Simulation summary

Compound & System & Theory & Remark & Result \\
\hline
the reaction Mo((CH3)3CNH2)(NH)* → Mo(NH)* + (CH3)3CNH2* on Mo/N-terminated β-Mo2N(001) & - & harmonic transition-state theory on rev-vdW-DF2 & this method missed its lab check on barriers; no saddle, and the path may rise further & log10 k_fwd (s⁻¹) at 200 °C 8.0; log10 k_fwd (s⁻¹) at 300 °C 8.7; log10 k_fwd (s⁻¹) at 400 °C 9.2 \\
F-transfer step from adsorbed IrF₆ to the Ir(211) surface, IrF₆* → IrF₅* + F* & - & harmonic transition-state theory on optB88-vdW//rev-vdW-DF2 & the same calculation in rev-vdW-DF2 missed its lab check on barriers & log10 k_fwd (s⁻¹) at 200 °C 12.5; log10 k_fwd (s⁻¹) at 300 °C 12.5; log10 k_fwd (s⁻¹) at 400 °C 12.4; log10 of the site-normalized backward rate constant in s⁻¹ at unit coverages, 300 °C -1.1; log10 of the reactive sticking coefficient at 300 °C 0.0 \\
reaction Mo(PhEt)* + O* → Mo(cyclo[C(CHCH3)CHCHCHCHCH])* + OH* on Mo(111) & PhEt: ethylbenzene & harmonic transition-state theory on RPBE//rev-vdW-DF2 & - & log10 of the forward rate constant in s⁻¹ at 200 °C, per site at unit coverages 2.1; log10 of the forward rate constant in s⁻¹ at 300 °C, per site at unit coverages 3.8; log10 of the forward rate constant in s⁻¹ at 400 °C, per site at unit coverages 5.1; log10 of the site-normalized backward rate constant in s⁻¹ at unit coverages, 300 °C 7.0 \\
the reaction Ta(NH2)Cl4* → Ta(NH)Cl4* + H* on N-terminated ε-TaN(10-11) & - & harmonic transition-state theory on r²SCAN+rVV10//rev-vdW-DF2 & the same calculation in rev-vdW-DF2 missed its lab check on barriers; a bond is so stretched that an adsorbate may be little more than its pieces; a lower path, on which other bonds change too, may exist; the barrier may be far too high, as the path may not begin at the reactant's lowest pose & log10 k_fwd (s⁻¹) at 200 °C -0.9; log10 k_fwd (s⁻¹) at 300 °C 1.7; log10 k_fwd (s⁻¹) at 400 °C 3.5; log10 of the site-normalized backward rate constant in s⁻¹ at unit coverages, 300 °C -10.1 \\
hydrogen transfer from adsorbed C₂H₆ to the Si-terminated (101̄1) surface of hexagonal MoSi₂ to form adsorbed C₂H₅ & - & harmonic transition-state theory on r²SCAN+rVV10//rev-vdW-DF2 & the same calculation in rev-vdW-DF2 missed its lab check on barriers & log10 k_fwd (s⁻¹) at 200 °C -2.8; log10 k_fwd (s⁻¹) at 300 °C -0.4; log10 k_fwd (s⁻¹) at 400 °C 1.2; log10 of the site-normalized backward rate constant in s⁻¹ at unit coverages, 300 °C -3.7; log10 of the reactive sticking coefficient at 300 °C -12.3 \\
decomposition of chemisorbed or physisorbed SiH₂Cl₂ to surface-bound SiH₂Cl and Cl on Co/Si-terminated CoSi(100) & - & harmonic transition-state theory on RPBE//rev-vdW-DF2 & it probably has a faster way to split & log10 k_fwd (s⁻¹) at 200 °C 9.0; log10 k_fwd (s⁻¹) at 300 °C 9.7; log10 k_fwd (s⁻¹) at 400 °C 10.2; log10 of the site-normalized backward rate constant in s⁻¹ at unit coverages, 300 °C 9.2; log10 of the reactive sticking coefficient at 300 °C -1.3 \\
elementary step CH₃CHCH* + * → CH₃CCH* + H* on NiSi₂(111) with Si termination & - & harmonic transition-state theory on r²SCAN+rVV10//rev-vdW-DF2 & the same calculation in rev-vdW-DF2 missed its lab check on barriers & log10 k_fwd (s⁻¹) at 200 °C -2.0; log10 k_fwd (s⁻¹) at 300 °C 0.4; log10 k_fwd (s⁻¹) at 400 °C 2.1; log10 of the site-normalized backward rate constant in s⁻¹ at unit coverages, 300 °C 3.5 \\
reaction AlCpCl* → AlCl* + (Cp)* on Al-terminated Al3Ta(110) & - & harmonic transition-state theory on RPBE//rev-vdW-DF2 & - & log10 k_fwd (s⁻¹) at 200 °C 5.5; log10 k_fwd (s⁻¹) at 300 °C 6.8; log10 k_fwd (s⁻¹) at 400 °C 7.7; log10 of the site-normalized backward rate constant in s⁻¹ at unit coverages, 300 °C 9.7 \\
elementary step SiH₂* + * → SiH* + H* on NbSi₂(101̄2) with Si termination & - & harmonic transition-state theory on optB88-vdW//rev-vdW-DF2 & the same calculation in rev-vdW-DF2 missed its lab check on barriers & log10 k_fwd (s⁻¹) at 200 °C 13.0; log10 k_fwd (s⁻¹) at 300 °C 13.1; log10 k_fwd (s⁻¹) at 400 °C 13.1; log10 of the site-normalized backward rate constant in s⁻¹ at unit coverages, 300 °C 9.6 \\
H abstraction from adsorbed SiHOC(CH₃)(CHC(CH₃)(O)), giving SiOC(CH₃)(CHC(CH₃)(O))* + H*, on Rh(211) & - & harmonic transition-state theory on rev-vdW-DF2 & this method missed its lab check on barriers; a bond is so stretched that an adsorbate may be little more than its pieces & log10 k_fwd (s⁻¹) at 200 °C 12.8; log10 k_fwd (s⁻¹) at 300 °C 12.8; log10 k_fwd (s⁻¹) at 400 °C 12.8 \\
*N₂O → *N₂ + *O on CO*-precovered Ru(0001), 7.9 CO* nm⁻² & 1.02 nm² cell & harmonic transition-state theory on RPBE//rev-vdW-DF2 & the reactant is unbound in this method, so this means little & log10 k_fwd (s⁻¹) at 200 °C 7.5; log10 k_fwd (s⁻¹) at 300 °C 8.5; log10 k_fwd (s⁻¹) at 400 °C 9.2 \\
acac* + H₂O* → Hacac* + OH* on Co(0001) & Hacac: acetylacetone (enol), acac: acetylacetonate & harmonic transition-state theory on rev-vdW-DF2 & this method missed its lab check on barriers & log10 of the forward rate constant in s⁻¹ at 200 °C, per site at unit coverages 9.6; log10 of the forward rate constant in s⁻¹ at 300 °C, per site at unit coverages 9.9; log10 of the forward rate constant in s⁻¹ at 400 °C, per site at unit coverages 10.2; log10 of the site-normalized backward rate constant in s⁻¹ at unit coverages, 300 °C 11.2 \\
the reaction BHOH* → BOH* + H* on W(110) & - & harmonic transition-state theory on RPBE//rev-vdW-DF2 & - & log10 k_fwd (s⁻¹) at 200 °C 12.0; log10 k_fwd (s⁻¹) at 300 °C 12.3; log10 k_fwd (s⁻¹) at 400 °C 12.4; log10 of the site-normalized backward rate constant in s⁻¹ at unit coverages, 300 °C 9.6 \\
the reaction CH3N(CH2)CH3* → CH3N(CH2)CH2* + H* on Al/Sc-terminated Al3Sc(111) & - & harmonic transition-state theory on r²SCAN+rVV10//rev-vdW-DF2 & the same calculation in rev-vdW-DF2 missed its lab check on barriers & log10 k_fwd (s⁻¹) at 200 °C 0.3; log10 k_fwd (s⁻¹) at 300 °C 2.5; log10 k_fwd (s⁻¹) at 400 °C 4.1; log10 of the site-normalized backward rate constant in s⁻¹ at unit coverages, 300 °C 0.2 \\
surface step AlF* + H* → Al* + HF* on the Al/Ir-terminated IrAl(110) surface & - & harmonic transition-state theory on rev-vdW-DF2 & this method missed its lab check on barriers; no saddle was found on the path & log10 of the forward rate constant in s⁻¹ at 200 °C, per site at unit coverages -15.0; log10 of the forward rate constant in s⁻¹ at 300 °C, per site at unit coverages -10.1; log10 of the forward rate constant in s⁻¹ at 400 °C, per site at unit coverages -6.6 \\
reaction Ni(tmeda)* → Ni(CH3N(CH2)CH2CH2N(CH3)CH3)* + H* on Ni/Si-terminated NiSi(111) & tmeda: tetramethylethylenediamine & harmonic transition-state theory on rev-vdW-DF2 & this method missed its lab check on barriers & log10 k_fwd (s⁻¹) at 200 °C 0.4; log10 k_fwd (s⁻¹) at 300 °C 2.9; log10 k_fwd (s⁻¹) at 400 °C 4.6; log10 of the site-normalized backward rate constant in s⁻¹ at unit coverages, 300 °C -1.4 \\
SiCl₃N(CH₃)₂* decomposition to N(CH₃)₂* + SiCl₃* on an Ni-terminated δ-Ni₂Si(100) slab with axes labelled so that b < a < c & - & harmonic transition-state theory on r²SCAN+rVV10//rev-vdW-DF2 & the same calculation in rev-vdW-DF2 missed its lab check on barriers; DFT didn't follow the whole path & log10 k_fwd (s⁻¹) at 200 °C 2.9; log10 k_fwd (s⁻¹) at 300 °C 4.6; log10 k_fwd (s⁻¹) at 400 °C 5.8; log10 of the site-normalized backward rate constant in s⁻¹ at unit coverages, 300 °C 0.2; log10 of the reactive sticking coefficient at 300 °C -0.2 \\
CH₃OH* dissociation into CH₃* and OH* on Ni(111) & - & harmonic transition-state theory on optB88-vdW//rev-vdW-DF2 & the same calculation in rev-vdW-DF2 missed its lab check on barriers & log10 k_fwd (s⁻¹) at 200 °C -3.6; log10 k_fwd (s⁻¹) at 300 °C -0.7; log10 k_fwd (s⁻¹) at 400 °C 1.3; log10 of the site-normalized backward rate constant in s⁻¹ at unit coverages, 300 °C -6.0; log10 of the reactive sticking coefficient at 300 °C -11.6 \\
the reaction SiClI3* → SiI3* + Cl* on Si-terminated TaSi2(10-12) & - & harmonic transition-state theory on optB88-vdW//rev-vdW-DF2 & the same calculation in rev-vdW-DF2 missed its lab check on barriers; the path may rise further; only an estimate, as no saddle converged; further bonds break past the saddle & log10 k_fwd (s⁻¹) at 200 °C 10.1; log10 k_fwd (s⁻¹) at 300 °C 10.5; log10 k_fwd (s⁻¹) at 400 °C 10.8; log10 of the site-normalized backward rate constant in s⁻¹ at unit coverages, 300 °C -1.0; log10 of the reactive sticking coefficient at 300 °C -0.5 \\
reaction Al(C2H5)2(acac)* → Al(C2H5)(acac)* + C2H5* on Al/Rh-terminated RhAl(110) & acac: acetylacetonate & harmonic transition-state theory on rev-vdW-DF2 & this method missed its lab check on barriers; DFT didn't follow the whole path & log10 k_fwd (s⁻¹) at 200 °C 8.0; log10 k_fwd (s⁻¹) at 300 °C 8.7; log10 k_fwd (s⁻¹) at 400 °C 9.2; log10 of the site-normalized backward rate constant in s⁻¹ at unit coverages, 300 °C 4.6; log10 of the reactive sticking coefficient at 300 °C 0.0 \\
reaction chain-C6* → CCCC* + C2* on Al-terminated θ-CuAl2(001) & chain-C6: a chain of bare carbon atoms & harmonic transition-state theory on optB88-vdW//rev-vdW-DF2 & the same calculation in rev-vdW-DF2 missed its lab check on barriers; the surface itself rearranges & log10 k_fwd (s⁻¹) at 200 °C -2.1; log10 k_fwd (s⁻¹) at 300 °C 0.5; log10 k_fwd (s⁻¹) at 400 °C 2.3; log10 of the site-normalized backward rate constant in s⁻¹ at unit coverages, 300 °C 2.7 \\
adsorbed MoF₅ + adsorbed H → adsorbed MoF₄ + adsorbed HF on Si-terminated Mo₃Si(110) & - & harmonic transition-state theory on rev-vdW-DF2 & this method missed its lab check on barriers; a lower path, on which other bonds change too, may exist & log10 of the forward rate constant in s⁻¹ at 200 °C, per site at unit coverages 1.6; log10 of the forward rate constant in s⁻¹ at 300 °C, per site at unit coverages 3.8; log10 of the forward rate constant in s⁻¹ at 400 °C, per site at unit coverages 5.3 \\
*Al(CH₃) → *Al + *CH₃ on NiAl(110), Al/Ni-terminated & - & harmonic transition-state theory on r²SCAN+rVV10//rev-vdW-DF2 & the same calculation in rev-vdW-DF2 missed its lab check on barriers & log10 k_fwd (s⁻¹) at 200 °C -5.6; log10 k_fwd (s⁻¹) at 300 °C -2.5; log10 k_fwd (s⁻¹) at 400 °C -0.4; log10 of the site-normalized backward rate constant in s⁻¹ at unit coverages, 300 °C 10.0 \\
the reaction Ru(CH3C(CH2)C(CH2)CH2)* → Ru* + CH3C(CH2)C(CH2)CH2* on Al-terminated RuAl(100) & - & harmonic transition-state theory on RPBE//rev-vdW-DF2 & DFT didn't follow the whole path & log10 k_fwd (s⁻¹) at 200 °C -0.2; log10 k_fwd (s⁻¹) at 300 °C 2.3; log10 k_fwd (s⁻¹) at 400 °C 4.0; log10 of the site-normalized backward rate constant in s⁻¹ at unit coverages, 300 °C 7.0 \\
CH₃NCH* + O* → CH₃NC* + OH* on Cu(111) & - & harmonic transition-state theory on r²SCAN+rVV10//rev-vdW-DF2 & the same calculation in rev-vdW-DF2 missed its lab check on barriers & log10 of the forward rate constant in s⁻¹ at 200 °C, per site at unit coverages 5.9; log10 of the forward rate constant in s⁻¹ at 300 °C, per site at unit coverages 7.3; log10 of the forward rate constant in s⁻¹ at 400 °C, per site at unit coverages 8.2; log10 of the site-normalized backward rate constant in s⁻¹ at unit coverages, 300 °C 1.5 \\
conversion of adsorbed Al(CH₃)₂ClF and adsorbed TiF₃ into adsorbed Ti(CH₃)F₃ and adsorbed Al(CH₃)ClF on Al-terminated Al₃Ti(110) & - & harmonic transition-state theory on rev-vdW-DF2 & this method missed its lab check on barriers; a lower minimum lies just before the saddle & log10 of the forward rate constant in s⁻¹ at 200 °C, per site at unit coverages 0.1; log10 of the forward rate constant in s⁻¹ at 300 °C, per site at unit coverages 2.3; log10 of the forward rate constant in s⁻¹ at 400 °C, per site at unit coverages 3.8 \\
elementary step CH₂NH* + * → CH₂N* + H* on CoSi₂(111) with Si termination & - & harmonic transition-state theory on r²SCAN+rVV10//rev-vdW-DF2 & the same calculation in rev-vdW-DF2 missed its lab check on barriers & log10 k_fwd (s⁻¹) at 200 °C 0.1; log10 k_fwd (s⁻¹) at 300 °C 2.5; log10 k_fwd (s⁻¹) at 400 °C 4.1; log10 of the site-normalized backward rate constant in s⁻¹ at unit coverages, 300 °C 1.8; log10 of the reactive sticking coefficient at 300 °C -0.1 \\
dissociation step *Ti(HCl)(NH) → *Ti(NH) + *HCl on the (100) facet of TiN terminated by both N and Ti & - & harmonic transition-state theory on r²SCAN+rVV10//rev-vdW-DF2 & the same calculation in rev-vdW-DF2 missed its lab check on barriers; freeing the products takes more than this barrier; only an estimate, as no saddle converged; a reactant or product has no intact minimum; further bonds break past the saddle & log10 k_fwd (s⁻¹) at 200 °C 8.9; log10 k_fwd (s⁻¹) at 300 °C 9.7; log10 k_fwd (s⁻¹) at 400 °C 10.2 \\
dissociation of adsorbed PH₂ into adsorbed PH and adsorbed H on the Ru/Si-terminated (110) surface of CsCl-type RuSi & - & harmonic transition-state theory on rev-vdW-DF2 & this method missed its lab check on barriers & log10 k_fwd (s⁻¹) at 200 °C 5.9; log10 k_fwd (s⁻¹) at 300 °C 7.1; log10 k_fwd (s⁻¹) at 400 °C 8.0; log10 of the site-normalized backward rate constant in s⁻¹ at unit coverages, 300 °C 8.4 \\
decomposition of chemisorbed or physisorbed CH₂NC(CH₃)NCH to surface-bound CHNC(CH₃)NCH and H on Al/Co-terminated CoAl(110) & - & harmonic transition-state theory on RPBE//rev-vdW-DF2 & - & log10 k_fwd (s⁻¹) at 200 °C 10.6; log10 k_fwd (s⁻¹) at 300 °C 11.1; log10 k_fwd (s⁻¹) at 400 °C 11.4; log10 of the site-normalized backward rate constant in s⁻¹ at unit coverages, 300 °C 7.2 \\